Computed values

When Mg2Hg2ZnTe5 (No. 119) (+1% biaxial strain in the (001) plane) is calculated with OFR2, the effective mass of electrons is 0.09 m_0.